DFT results

According to r²SCAN, GaGePt in F-43m, No. 216 has a volume of 17.7 Å³/atom.